First-principles data

DyPS4 (space group I4_1/acd) by r2SCAN → K/G 1.78, longitudinal wave velocity 4.52 km s⁻¹, transverse elastic wave velocity v_t 2.56 km s⁻¹, mean sound speed 2.85 km s⁻¹, Debye temp. 299 K, glass limit of κ_lat 0.67 W/m·K